compound; symmetry; case; theory; remark; result
ordered TiAsTe0.75Se0.25; C2, No. 5; -; DFT-LDA; doubtful: it includes the strain energy of another functional's geometry; energy of mixing from TiAsTe and TiAsSe in the Immm structure 11.32 meV/atom
HfAl5 intermetallic; Cmmm, No. 65; uniaxial [001] strain of +1%; r²SCAN; -; "longest distance from Hf to its first shell of neighbours 2.927 Å; mean transverse strain -0.388 %"
tungsten titanium nitride (W5TiN6); P3m1, No. 156; -; GGA-PBEsol; -; density of states within about 0.4 eV of the Fermi level 0.580 states/eV per atom
lithium silver gallium sulfide (LiAgGa2S4); I-42m, No. 121; -; r²SCAN; -; "density 3.856 g/cm³; mean distance to the nearest neighbour 2.341 Å; lattice constant a 5.270 Å; lattice constant c 11.86 Å; mean distance from Ga to its 4 nearest neighbours 2.297 Å"
cesium barium phosphide (CsBaP); P4/nmm, No. 129; -; DFT-LDA; -; calculated band gap 0.69 eV
S2Te2WZr; P3m1, No. 156; -; DFT-LDA; -; density of states within about 0.2 eV of the Fermi level 0.414 states/eV per atom
Zn8SeTe7; P3m1; -1% biaxial strain in the (10-10) plane; Stillinger-Weber (force field); -; lowest optical phonon at the zone centre (negative if imaginary) 21.74 cm⁻¹
NbTiGe; I4/mmm; -; HSE; -; volume 16.2 Å³ per atom
Mg2ScZn intermetallic; P4mm, No. 99; -; SCAN+rVV10; doubtful: it includes the strain energy of another functional's geometry; formation energy -0.17 eV per atom
sodium lithium niobium oxide (NaLi2Nb3O6); Cm, No. 8; -; GGA-PBEsol; -; lowest optical phonon at the zone centre (negative if imaginary) 166.4 cm⁻¹
CdMg2S2Se; R3m; at 2 GPa; HSE; -; "lattice constant a 4.073 Å; lattice constant c 29.97 Å; density 3.518 g/cm³; mean distance to the nearest neighbour 2.474 Å; shortest distance from Mg to its first shell of neighbours 2.432 Å; longest distance from Mg to its first shell of neighbours 2.549 Å"
ILaN2Sn; P2_1/m, No. 11; P = 2 GPa; SevenNet-0+D3(BJ) (machine-learned potential); doubtful: it relaxed to a cell whose proportions differ from the given one's by over 8%; lowest optical phonon at the zone centre (negative if imaginary) 48.30 cm⁻¹
TaRuCo intermetallic; P6_3/mmc, No. 194; uniaxial [0001] strain of +3%, laterally clamped; r²SCAN; -; lowest optical phonon at the zone centre (negative if imaginary) 90.37 cm⁻¹
SiGe; P4322; +1.2% uniaxial strain along [001]; r²SCAN; -; "lattice constant a 5.530 Å; lattice constant c 5.613 Å; density 3.897 g/cm³; mean distance to the nearest neighbour 2.389 Å; shortest distance from Ge to its first shell of neighbours 2.406 Å; longest distance from Ge to its first shell of neighbours 2.443 Å"
Cl4RbSTa; C2, No. 5; -; r²SCAN; -; static dielectric constant 6.4
SrBeSbH; P3m1; -; LAK; -; mean electron effective mass 0.48 electron masses